Calculated properties

| crystal | symmetry | functional | CIE L* | CIELAB a* | colour coordinate b* | CIELAB chroma C* |
|---|---|---|---|---|---|---|
| Ca<sub>2</sub>AgGeSi<sub>2</sub> | Fmmm | r2SCAN | 72 | -2 | -3 | 4 |
| ZrNiRuIn | F-43m | r2SCAN | 76 | -4 | 3 | 5 |
| Ca<sub>2</sub>Ir<sub>4</sub>GaP<sub>3</sub> | P-4m2 | r2SCAN | 77 | -1 | 6 | 6 |
| Rh<sub>2</sub>IrIn<sub>4</sub> | R-3m | r2SCAN | 78 | 1 | 14 | 14 |
| Th2Ga | I4/mcm | r2SCAN | 87 | 0.00 | -2 | 2 |
| Ta<sub>3</sub>Al<sub>3</sub>C | Fd-3m | r2SCAN | 76 | 1 | 2 | 3 |
| Ag5Au6Sn | Immm | r2SCAN | 88 | 1 | 12 | 12 |
| PtAu<sub>2</sub>Zn<sub>6</sub> | Fmmm | r2SCAN | 85 | 1 | 13 | 13 |
| HfGa | Pbcm | r2SCAN | 77 | 1 | 3 | 4 |
| LaZnSn | P63/mmc | r2SCAN | 77 | 1 | 3 | 3 |
| Ba<sub>3</sub>Sn<sub>2</sub>Sb<sub>4</sub> | C2/m | r2SCAN+rVV10 | 73 | -1 | -1 | 2 |
| tetragonal TbCu4Al8 | I4/mmm | r2SCAN | 84 | 0.00 | -2 | 2 |
| Ca<sub>2</sub>IrGa<sub>3</sub> | R-3m | r2SCAN | 80 | 2 | 12 | 12 |
| Ca<sub>3</sub>AuSi<sub>3</sub> | C2/m | r2SCAN | 71 | 0.00 | -2 | 2 |
| Zn<sub>2</sub>In<sub>2</sub>Ga<sub>15</sub> | R-3m | r2SCAN | 93 | 0.00 | 0.00 | 0.00 |
| La<sub>3</sub>Ni<sub>7</sub>Al<sub>2</sub> | R-3m | r2SCAN | 79 | 2 | 2 | 2 |